Calculated properties

* free-standing ZrO2 slab (parent phase: tetragonal P42/nmc, orientation: (100), cation layers: 8), indexed with a = 3.6 Å, b = 3.6 Å, c = 5.2 Å, coverage of 3 HCl per 37 Å² on each surface: LDA on r2SCAN+rVV10 geometries (remark: not checked against measurements; rough, as the bare film leaves this phase) [E(slab + n HCl) − E(bare slab) − n E(HCl)]/n -1.657 eV
* free-standing HfO2 slab (parent phase: tetragonal P42/nmc, orientation: (100), cation layers: 8), indexed with a = 3.6 Å, b = 3.6 Å, c = 5.2 Å, coverage of 3 H2O per 37 Å² on each surface: r2SCAN on r2SCAN+rVV10 geometries (remark: the same calculation in r2SCAN+rVV10 missed its lab check; it may have no barrier to the lower form; rough, as the bare film leaves this phase; only metastable) [E(slab + n H2O) − E(bare slab) − n E(H2O)]/n -1.223 eV
* freestanding Hf0.5Zr0.5O2 membrane with (011) faces and 8 cation layers, derived from the polar oIII polymorph (Pca2_1), polar axis along c, alternating Hf/Zr layers, substitution of 2 Cl for one O, 1 per face per 37 Å² cell, face polarity labels taken from the as-cut slab: r2SCAN+rVV10 (remark: not checked against measurements; the film left that phase as it relaxed, and what it became depends on the search; rough, as the bare film leaves this phase) ΔE per O → 2 Cl exchange vs. the bare slab (HCl in, H2O out, negative if favorable) -1.872 eV